Computed values

DFT (LDA) run on Mg2CoH5 (P4/nmm), neutral Mg-on-Co antisite, 32-atom cell (remark: doubtful) finished: net spin magnetic moment per cell = 0.000 Bohr magnetons, largest atomic spin magnetic moment = 0.000 Bohr magnetons